Simulation summary

## cubic Si2TeO7 [No. 205]
a search for other structures (r²SCAN, from learned potentials' guesses) results
height above the crystal of the lowest other structure that a search finds: -34 meV per atom

## Y2Hf3 [Cmcm]
a search for other structures (r²SCAN, from learned potentials' guesses) results
height above the crystal of the lowest other structure that a search finds: 2 meV per atom

## Fe4AlSi [P3m1]
a search for other structures (r²SCAN, from learned potentials' guesses) results
height above the crystal of the lowest other structure that a search finds: -50 meV per atom

## trigonal Hf9N10H2 [No. 164]
a search for other structures (r²SCAN, from learned potentials' guesses) results
height above the crystal of the lowest other structure that a search finds: 36 meV per atom